Calculated properties

At the MACE-MPA-0+D3(BJ) (machine-learned potential) level, BaSrSO (I-4m2) shows a highest zone-centre vibration of the computed cell of 363.7 cm⁻¹.